First-principles data

At the PBEsol level, AuCu₅Mg₈Ge₂ in C2/m shows a formation energy of -0.15 eV/atom. At the rVV10 level, the Hg_Sb defect in SnSb₂Te₄ in R3̄m (1-in-8 replacement) shows a substitutional energy of 0.41 eV. At the HSEsol level, MnTe2S6 in C2/m shows a maximum local spin moment of 3.422 μ_B. At the HSE06 level, the V_Ni× defect in AlNiTi₂ in I4/mmm (32-atom host supercell, chemical potentials taken from the elemental phases) (remark: doubtful: it includes the strain energy of another functional's geometry) shows a ΔEf of 1.39 eV. At the r²SCAN level, the Hᵢ× defect in Pd₂Sc₂Ge₃ in P2₁/m (periodic cell with 28 atoms) shows a density of states N(E) averaged over approximately EF ± 0.4 eV of 0.410 states/eV per atom. At the r²SCAN level, a neutral Al vacancy (site 1 of 4) in Al4PAs3 in R3m (32-atom cell, from the pure elements) shows a ΔEf of 5.06 eV. According to HISS, a slab model of the (010) surface of Zr₂O (thickness ≈ 8 Å, Ti substituted for the outermost Zr) (remark: doubtful: this k-mesh is coarse for a metal) has a WF of 3.05 eV. At the r²SCAN level, the V_La× defect (site 1 of 2) in La₆CO₅ in C2/m (periodic cell with 36 atoms) shows a density of states N(E) averaged over approximately EF ± 0.4 eV of 0.334 states/eV per atom. According to HSE06, S substituting for C in Sc3C2 in P-3m1 (1 in 14) has a density of states N(E) averaged over approximately EF ± 0.4 eV of 0.278 states/eV per atom. According to HSE06, the Co₂RhSc₃ (1 0 1) surface in P4/mmm (8.9 Å slab) (remark: doubtful: it includes the strain energy of another functional's geometry) has a surface energy σ of 2.06 J/m2. According to HSE06, the WTiB₂ (0 1 0) surface in Pmc2₁ (9.0 Å slab) has a theoretical bandgap energy of 0.00 eV. According to WC, Ti₂C in I4₁/amd has a density of states N(E) averaged over approximately EF ± 0.4 eV of 0.520 states/eV per atom.